{"formula": "orthorhombic Ag₂AsOF₅", "sg": "Imm2", "xc": "PBEsol", "remark": "doubtful", "hole mass (harmonic mean over directions) [m_e]": 9.138}
{"formula": "orthorhombic TiNb₃C₄", "sg": "Pmm2", "case": "fixed TiNb₃B₄ cell", "xc": "r2SCAN", "density of states within about 0.2 eV of the Fermi level [states/eV per atom]": 0.469}
{"formula": "monoclinic La₃Al₄Ge₂", "sg": "C2/m", "xc": "r2SCAN", "lattice constant a [Å]": 11.68, "lattice constant b [Å]": 4.334, "lattice constant c [Å]": 8.749, "density [g/cm³]": 5.088, "mean distance to the nearest neighbour [Å]": 2.771, "β of the conventional cell [°]": 99.24}
{"formula": "trigonal TiPtS₄", "sg": "P3̄m1", "case": "fixed SnPtS₄ cell", "xc": "HSE06+D3", "computed smallest direct gap [eV]": 1.087}
{"formula": "monoclinic Si₂SbTe₂Se", "sg": "Pm", "xc": "rVV10", "lowest optical phonon at the zone centre (negative if imaginary) [cm⁻¹]": -30.93}
{"formula": "TiWMn4", "sg": "P-3m1", "xc": "SevenNet-0 (machine-learned potential)", "elastic constant C44 [GPa]": 36.86, "Poisson's ratio (Hill average)": 0.413, "longitudinal speed of sound in a polycrystal [km/s]": 5.559, "transverse speed of sound in a polycrystal [km/s]": 2.141, "elastic Debye temperature [K]": 311.0}
{"formula": "tetragonal Cs₂NiBrCl₅", "sg": "I4mm", "case": "(001) biaxial strain, ε = -1.2%", "xc": "sX-LDA", "computed band gap [eV]": 1.38}
{"formula": "IrCo4Ni3", "sg": "P3m1", "xc": "PET-OMat-S (machine-learned potential)", "lowest optical phonon at the zone centre (negative if imaginary) [cm⁻¹]": 48.38}
{"formula": "orthorhombic Nb₂RuIrO₈", "sg": "Imm2", "case": "(001) biaxial strain, ε = +0.5%", "xc": "HSE06", "computed band gap [eV]": 1.39}
{"formula": "hexagonal Cs₂AgCuTe₂", "sg": "P6̄m2", "xc": "SevenNet-0 (machine-learned potential)", "lowest optical phonon at the zone centre (negative if imaginary) [cm⁻¹]": 24.82}
{"formula": "trigonal Ge₂HgS₂Te", "sg": "P3̄m1", "xc": "r2SCAN", "density [g/cm³]": 6.666, "mean distance to the nearest neighbour [Å]": 2.764, "lattice constant a [Å]": 4.006, "lattice constant c [Å]": 9.634, "mean distance from the Hg site to its 6 nearest neighbours [Å]": 2.811}
{"formula": "Ta2NbC3", "sg": "I4/mmm", "xc": "r2SCAN", "density of states within about 0.4 eV of the Fermi level [states/eV per atom]": 0.290, "energy relative to the Cmcm order [meV/atom]": -1.873}
{"formula": "NaMnAsO4", "sg": "I-4", "case": "spins up-up-down", "xc": "PBEsol+SOC", "largest spin moment on one atom [μB]": 4.320, "largest orbital moment on one atom, in size [μB]": 0.001, "energy relative to the parallel start [meV per Mn atom]": -6.327}
{"formula": "LuFeSi", "sg": "P4/nmm", "xc": "PBEsol+DMFT", "largest lasting moment of a d shell in the paramagnet [μB]": 0.247, "largest instantaneous moment of a d shell [μB]": 1.671, "mass enhancement of the quasiparticles": 1.244}
{"formula": "YNiSb", "sg": "F-43m", "case": "+0.8% biaxial strain in the (001) plane", "xc": "PBEsol", "remark": "doubtful", "mean in-plane stress, positive in tension [GPa]": 1.799}
{"formula": "NaCl-type SnSe", "case": "initially in the B1 phase", "measured": "SnSe (Pnma): Young's modulus 26.4 GPa (ultrasonic pulse echo), transverse speed of sound 1250 m/s (ultrasonic pulse echo); SnSe (phase not stated): Debye temperature 210 K (80 K); SnSe (α, Pnma): shear modulus 16 GPa, Poisson's ratio 0.22, longitudinal speed of sound 2717 m/s", "xc": "LDA", "shear modulus (Hill average) [GPa]": 36.45, "Young's modulus (Hill average) [GPa]": 90.85, "Poisson's ratio (Hill average)": 0.246, "longitudinal speed of sound in a polycrystal [km/s]": 4.111, "transverse speed of sound in a polycrystal [km/s]": 2.385, "elastic Debye temperature [K]": 267.3}
{"formula": "La3Ru2Ge3", "sg": "C2/m", "case": "+2% biaxial strain in the (010) plane", "xc": "SOGGA", "density of states within about 0.2 eV of the Fermi level [states/eV per atom]": 0.501}
{"formula": "triclinic Ga₃AuO₆", "sg": "P1̄", "xc": "MACE-MPA-0 (machine-learned potential)", "formation energy [eV per atom]": -1.50}
{"formula": "BaSrLaTaO6", "sg": "Cm", "xc": "PBEsol", "computed smallest direct gap [eV]": 3.857}
{"formula": "tetragonal Ni₅AlSe₂", "sg": "I4/mmm", "case": "(001) biaxial strain, ε = +0.75%", "xc": "r2SCAN+D3(BJ)", "computed band gap [eV]": 0.00}
{"formula": "orthorhombic InAl₃As₄", "sg": "Amm2", "xc": "LDA", "remark": "doubtful: it includes the strain energy of another functional's geometry", "energy relative to the Pmm2 order [meV/atom]": 6.809}
{"formula": "YRu3B2", "sg": "P6/mmm", "xc": "LDA", "density of states within about 0.2 eV of the Fermi level [states/eV per atom]": 0.628}
{"formula": "φ-AgIn₂", "sg": "I4/mcm", "case": "uniaxial [001] strain of +1.5%", "xc": "PBEsol", "remark": "doubtful: the k-mesh, or the interpolation on it, may be too coarse", "energy relative to the unstrained cell [meV/atom]": 0.621, "uniaxial stress, positive in tension [GPa]": 1.077}
{"formula": "orthorhombic MoW₂Al₆", "sg": "C222", "xc": "r2SCAN+rVV10", "density of states within about 0.2 eV of the Fermi level [states/eV per atom]": 0.663}
{"formula": "tetragonal Mn₃Pt", "sg": "P4̄m2", "case": "(100) biaxial strain, ε = +3%", "measured": "unstrained Mn3Pt (phase not stated): ordered moment 3 μB (for Mn, triangular structure, neutron diffraction)", "xc": "MS-B86bl", "density of states within about 0.4 eV of the Fermi level [states/eV per atom]": 0.666, "largest spin moment on one atom [μB]": 3.426}
{"formula": "monoclinic Lu₆O₃N₂", "sg": "C2/m", "xc": "PET-MAD-S 1.6 (machine-learned potential)", "volume [Å³ per atom]": 14.5}
{"formula": "monoclinic CrPtPdNi", "sg": "P2/m", "xc": "r2SCAN+rVV10", "remark": "not the ground state", "magnetic moment [μB per atom]": 1.11}
{"formula": "Cu9In4", "sg": "P-43m", "case": "at 2.5 GPa", "xc": "r2SCAN", "remark": "without LO-TO splitting", "highest zone-center phonon [cm⁻¹]": 239}
{"formula": "rhombohedral Bi₃SbTe₆", "sg": "R3̄m", "xc": "GFN1-xTB (tight binding)", "volume [Å³ per atom]": 30.1}
{"formula": "LiGeBiSe3", "sg": "P3m1", "case": "P3m1 order with 50% unlike pairs", "xc": "PET-MAD-S 1.6 (machine-learned potential)", "formation energy [eV per atom]": -0.60}
{"formula": "tetragonal Co₂Ag", "sg": "I4/mmm", "xc": "LDA", "density of states within about 0.2 eV of the Fermi level [states/eV per atom]": 0.811, "mean Fermi velocity [10⁵ m/s]": 3.669, "spin polarisation near the Fermi level [%]": -62.46, "largest spin moment on one atom [μB]": 1.640}
{"formula": "tetragonal SrMg₂P₂", "sg": "I4/mmm", "xc": "MACE-MPA-0 (machine-learned potential)", "lowest optical phonon at the zone centre (negative if imaginary) [cm⁻¹]": 27.66}